Calculated properties

formula & space group & lab value & functional & remark & result \\
\hline
CuNbBr6 & R-3, rhombohedral & - & r2SCAN+D4 & - & density 5.01 g/cm³ \\
SrCaCdN2 & P3m1, trigonal & - & DFT (r2SCAN) & - & density 5.13 g/cm³; cohesive energy 3.43 eV/atom \\
GdCo2Ni2B4 & Pmmn, orthorhombic & - & DFT (r2SCAN) & - & bulk modulus 223 GPa \\
Cr3O8 & P-1 & - & r2SCAN+U & - & density 3.13 g/cm³; energy above competing phases 59 meV/atom \\
Ca3Fe5O11 & Pm, monoclinic & - & r2SCAN+U & - & density 4.69 g/cm³; energy above competing phases 46 meV/atom \\
Ra3Dy4O9 & P3, trigonal & - & DFT (r2SCAN) & - & density 8.68 g/cm³; energy above competing phases 10 meV/atom \\
Fe3Ir3Ga2 & P4/mmm, tetragonal & - & DFT (r2SCAN) & - & formation energy -0.31 eV/atom \\
KCuSc2S4 & Cmcm, orthorhombic & - & r2SCAN+rVV10 & the crystal is unstable & energy to give off solid S 0.87 eV per S atom \\
Ba3Ni2FeO8 & P21/m, monoclinic & - & r2SCAN+U & - & formation energy -1.98 eV/atom \\
CsRuF3 & P4/mmm, tetragonal & - & DFT (r2SCAN) & - & volume 18.0 Å³/atom \\
FeTiTaO6 & P42nm, tetragonal & - & DFT-PBE & - & magnetic moment 0.00 μB/atom \\
Cu2Cr2O7Cl2 & C2, monoclinic & - & DFT (r2SCAN) & - & density 3.21 g/cm³; energy above competing phases 28 meV/atom; cohesive energy 4.19 eV/atom \\
Cs2HgSn & P63/mmc, hexagonal & - & DFT (r2SCAN) & - & volume 45.4 Å³/atom \\
Mn2ScO5(OH) & Cm, monoclinic & - & r2SCAN+rVV10 & - & magnetic moment 0.00 μB/atom \\
spinel Ge3N4 & - & density = 6.57 g/cm³ (γ, spinel) & DFT (r2SCAN) & - & density 6.56 g/cm³; energy above competing phases 108 meV/atom; cohesive energy 4.46 eV/atom \\
EuRh4BH2 & Cmmm, orthorhombic & - & DFT (r2SCAN) & - & density 9.67 g/cm³; energy above competing phases 99 meV/atom; cohesive energy 4.73 eV/atom; states at Fermi level 0.71 per eV per atom \\